DFT results

compound	space group	case	method	remark	formation energy [eV]
tetragonal rutile SnO2	-	neutral point defect Li_i, 24-atom cell, Sn-rich	PBE	doubtful: it includes the strain energy of another functional's geometry	-0.72
Li4PbSe2I2	No. 123	neutral point defect Pb_Se, 36-atom cell, from the pure elements	PBE+D3	doubtful: it includes the strain energy of another functional's geometry	4.30
TiMo7N8	No. 156	neutral point defect H_i, 32-atom cell, from the pure elements	r2SCAN+D3(BJ)-ATM	doubtful: it includes the strain energy of another functional's geometry	1.85
Al2PAs	R3m	neutral P vacancy, 52-atom cell, from the pure elements	PET-OMat-S (machine-learned potential)	-	3.90
Ga2TeSe	No. 156	neutral point defect v_Se (site 2 of 2), 32-atom cell, from the pure elements	LDA	doubtful: it includes the strain energy of another functional's geometry	3.24
IrCuAl4	I422	neutral O interstitial, 24-atom cell, from the pure elements	SCAN	doubtful: it includes the strain energy of another functional's geometry	-4.24
InGa2PSb2	No. 44	neutral point defect v_Ga (next to 2 P and 2 Sb), 30-atom cell, from the pure elements	PBE+D3(BJ)	doubtful: it includes the strain energy of another functional's geometry	2.08
NbWSSe3	No. 156	neutral point defect v_W, 24-atom cell, from the pure elements	PBE+D3(BJ)	-	5.15